DFT (PBEsol) run on MgZn2CdO4 in Pm (remark: doubtful) finished: mean electronic dielectric constant ε_∞ = 4.886, isotropically averaged refractive index n(λ → ∞) = 2.210